DFT results

When a C atom (bonded to H and 2 C, and to Mo of the surface; one of 2 alike) of intact adsorbed Pt(MeCp)Me3 on bare Mo(110) (coverage 0.89 per nm²) is calculated with RPBE ΔSCF on r2SCAN+rVV10 geometries (remark: its lab check passed, but had no case like this; partly dissociated, with a bond stretched by over 18%), the C 1s core-level binding energy (CLBE, Fermi-level reference, aligned to one measured peak) is 283.59 eV.
We ran ωB97M-V without VV10//ωB97X-D3(BJ) on gaseous FeMe (name: methyliron) and found that its permanent dipole moment (PDM) is 1.87 D.
We ran r2SCAN+rVV10 on the reaction [C6H6N]* + Hf(MeCp)2Me(OMe) → Me* + [C6H6N]Hf(MeCp)2(OMe) (Hf(MeCp)2Me(OMe) = methoxo(methyl)bis(methylcyclopentadienyl)hafnium) at a full inhibitor layer of aniline (bound by aniline + OH* → C6H6N* + H2O; 4.2 per nm²) on amorphous HfO2 with 6.7 OH/nm² (1.19 nm² of surface per supercell) (remark: not checked against measurements; a higher saddle may lie on the way; from a constrained structure, not a true saddle; one patch of a glass that a learned potential made) and found that its E_TS − E(separated reactants) is 1.79 eV and its surface reaction barrier starting from the adsorbed state is 2.60 eV.
When the reaction N-H* + Mo(NtBu)2(NMe2)2 → N-Mo(NtBu)2(NMe2)* + HNMe2 (Mo(NtBu)2(NMe2)2 = bis(tert-butylimido)bis(dimethylamido)molybdenum) at a full inhibitor layer of acetylacetone (enol) (bound by Hacac + NH2* → C5H7O2* + NH3; 3.4 per nm²) on a-Si3N4 slab terminated by NH2 (4.3 nm⁻²) and NH (4.3 nm⁻²) (1.16 nm² of surface per supercell) is calculated with HSE06-D3(BJ)//r2SCAN+rVV10 (remark: not checked against measurements; crowded by its periodic images; from a constrained structure, not a true saddle; its edge-sharing tetrahedra may be unusually reactive; one patch of a glass that a learned potential made; the slab has a lower form), the surface reaction barrier starting from the adsorbed state is 7.63 eV.
We ran rev-vdW-DF2 on an ordered monolayer of the silanetriol C6H8O3Si (O-H* + R-Si(OH)3 → O-Si(OH)2R* + H2O, R = phenyl) on α-cristobalite SiO2(101) with 4.9 single silanols per nm² (4.9 molecules per nm², 2 per cell) (remark: the silanes aren't cross-linked; includes a rearrangement of the surface) and found that its mean molecule–substrate bond count is 1 per molecule and its mean bonding distance between silicon in the molecule and oxygen in the surface is 1.67 Å.
When Mo(110)/bcc-Ta(110) (coincidence interface, interfacial solute: Re) (areal solute density 1/0.63 nm⁻², commensurate 9:8 surface cells, θ = 19.5°, ε(Ta) = 1.1%, 1.1%) is calculated with RPBE (remark: not checked against measurements; an idealized interface, with no sites tried inside the Ta; an atom of the conductor has entered the other material), the minimum segregation energy over all sites, relative to a substitutional site in bulk Mo (negative if bound) is -0.49 eV.
When a chromium substitutional in Si (charge -1, spin 3/2, about C3v symmetry, nucleus: Si with 4 Si at 2.36 Å, 3.84 Å from the atom with the most spin, mean of 6 alike) is calculated with HSE06 (remark: the isotropic part lacks core polarization), the isotropic hyperfine interaction with the ²⁹Si nucleus is -4.36 MHz and the b(²⁹Si) (A∥ = a + 2b) is -0.22 MHz.
We ran ωB97M-V//PBE0-D3(BJ) on the gas-phase reaction SbH2(OMe) → SbH2 + OMe (remark: not checked against measurements) and found that its reaction enthalpy for bond cleavage at 298 K is 262.4 kJ/mol, its ΔG (298 K, 1 bar) is 215 kJ/mol, its ΔG (500 K, 1 bar) is 183 kJ/mol and its ΔG (700 K, 1 bar) is 151 kJ/mol.
We ran PBEsol on r2SCAN geometries on vacancy-assisted ruthenium migration in C1 Ta1 [Fm-3m, no. 225] (on the C sublattice, in a pair with one C vacancy) (remark: not checked against measurements) and found that its solute–vacancy binding energy (positive = attractive) is 0.12 eV.
We ran r2SCAN+rVV10 on a free-standing (001) film of 6 cation layers cut from tetragonal (P42/nmc) Hf0.5Zr0.5O2 (indexed on a 3.6 × 3.6 × 5.2 Å cell, Hf and Zr in alternate planes, with 2 HCl taken up on each face per 26 Å² cell) (remark: not checked against measurements) and found that its effective coordination number in cation layer 1 from the surface, averaged over both faces is 6.2, its effective coordination number in cation layer 2 from the surface, averaged over both faces is 6.7 and its effective coordination number in cation layer 3 from the surface, averaged over both faces is 6.7.
When MoO2I adsorbate on the silicon-terminated (112) face of tetragonal-phase MoSi2 is calculated with detailed balance with unit sticking on optB88-vdW//rev-vdW-DF2 (remark: the same calculation in rev-vdW-DF2 missed its lab check on binding energies; the surface itself rearranges), the common logarithm of the desorption rate coefficient k_des in s⁻¹ at 200 °C is -33.2, the common logarithm of the desorption rate coefficient k_des in s⁻¹ at 300 °C is -24.1 and the common logarithm of the desorption rate coefficient k_des in s⁻¹ at 400 °C is -17.8.
We ran transition-state theory on optB88-vdW//r2SCAN+rVV10 (no better than guessing on published processes) on the initial uptake of HfCl4 after the inhibitor trimethoxy(propyl)silane (100 Pa; a layer with a one-molecule gap in each cell wherever it stays) on bare Cu(111) versus hydroxylated monoclinic ZrO2(-111), with 4.5 bridging OH per nm² (partial pressure of the precursor: 10 Pa) (remark: r2SCAN+rVV10 missed its lab check on sticking probabilities; first steps on ideal surfaces, not a film's selectivity; the limits are for a further step that takes 1 s or no time; this approach missed its lab check on selectivity; uptake on ZrO2 is rough) and found that its minimum log10 ratio of the uptake rate on Cu(111) to that on ZrO2 at 150 °C is -8.1, its minimum log10 ratio of the uptake rate on Cu(111) to that on ZrO2 at 250 °C is -9.6, its minimum log10 ratio of the uptake rate on Cu(111) to that on ZrO2 at 350 °C is -10.6, its upper limit of log10 of the uptake rate on Cu(111) over that on ZrO2 at 150 °C is 0.0, its upper limit of log10 of the uptake rate on Cu(111) over that on ZrO2 at 250 °C is 0.0 and its upper limit of log10 of the uptake rate on Cu(111) over that on ZrO2 at 350 °C is 0.0.
When aniline adsorbed on TiN(111), with a full layer of O in the places of the next N (molecular adsorbate, areal density 1.08 nm⁻²) is calculated with r2SCAN+rVV10 (remark: an idealized termination; a bond of the surface opens), the Bader charge on the adsorbate (net, positive for electron loss) is 0.23 e and the Φ(with adsorbate) − Φ(without adsorbate) is -2.34 eV.
When a substrate-free HfO2 film with a thickness of 6 cation layers, cut parallel to the (001) plane of the polar Pca21 crystal (polar direction c, 1×2 lateral cell, positive face capped with 2 OH⁻ and negative face with 2 H⁺, 1 Ca atoms on the Hf sublattice and 1 vacant O site per 52 Å² cell, dopants confined to the outermost cation layer of the negative-polarity face) is calculated with r2SCAN+rVV10 (remark: not checked against measurements), the solution energy (taking up rock-salt CaO and giving off monoclinic HfO2) is -0.976 eV per Ca.
We ran r²SCAN on a regular Al-O bond near the interface of Al2O3 on Ga-terminated GaAs(001) (1.2 Å into the amorphous Al2O3 from interface 1, the upper cation-terminated (001) face of GaAs against Al2O3, total charge 0, reaction: Al-O + H2 → Al-H + H-O) (remark: one path at one site in one model; only H's modes are counted, with one too many at the saddle; not checked against measurements) and found that its zero-point vibrational energy (ZPVE) correction to the forward barrier height, with H is 0.072 eV, its zero-point energy of the transition state minus that of the reactant state, with deuterium is 0.051 eV, its ΔE_ZPE,rev (H) is -0.049 eV, its zero-point correction to the reverse barrier with deuterium is -0.034 eV, its ΔZPE of reaction for H is 0.121 eV and its difference in zero-point energy between products and reactants, with deuterium is 0.086 eV.
When the etch reaction InF3(s) + HI(g) → InF2I(g) + HF(g) of periodic bulk crystal of InF3 [R-3c] is calculated with RPBE//r2SCAN+rVV10 (remark: only r2SCAN+rVV10 has a lab check's verdict), the energy change of the overall reaction per etched atom is 0.95 eV.